First-principles data

Compound & Space group & Case & Theory & Remark & Result \\
\hline
Al & - & complex formed by a monovacancy and substitutional Si, minimum-energy geometry along the jump path & DFT-r2SCAN & a rival form or path lies close; the same calculation in PBEsol missed its lab check & P_min, lowest principal value of the elastic dipole tensor Pij (P > 0 for expansion) -4.3 eV; intermediate principal elastic dipole component (sign convention: positive = expansive) -3.6 eV; maximum eigenvalue of the elastic dipole tensor Pij (positive = expansive) -3.6 eV \\
monoclinic ZrO2 & P2_1/c & complex formed by an O-site vacancy and a substitutional Si impurity at the Zr site, most stable geometry for each charge state & DD-r2SCAN & not checked against measurements & algebraically smallest eigenvalue of Pij, the elastic dipole tensor, in the 0 charge state (positive if the crystal expands) 0.3 eV; middle principal value of the elastic dipole tensor Pij at q = 0 (positive = expands the crystal) 2.4 eV; largest principal value of the elastic dipole tensor in charge state 0 (positive for lattice expansion) 7.4 eV \\
aluminum nitride AlN & - & substitutional Li impurity at the Al site, most stable geometry for each charge state & DD-r2SCAN & not checked against measurements & algebraically smallest eigenvalue of Pij, the elastic dipole tensor, in the 0 charge state (positive if the crystal expands) 4.1 eV; middle principal value of the elastic dipole tensor Pij at q = 0 (positive = expands the crystal) 5.9 eV; largest principal value of the elastic dipole tensor in charge state 0 (positive for lattice expansion) 9.1 eV \\
4H-SiC & P63mc & B on C's site next to interstitial F, in its lowest form at each charge & DFT-HSE06 & not checked against measurements & algebraically smallest eigenvalue of Pij, the elastic dipole tensor, in the 0 charge state (positive if the crystal expands) 12.8 eV; middle principal value of the elastic dipole tensor Pij at q = 0 (positive = expands the crystal) 14.1 eV; largest principal value of the elastic dipole tensor in charge state 0 (positive for lattice expansion) 34.9 eV \\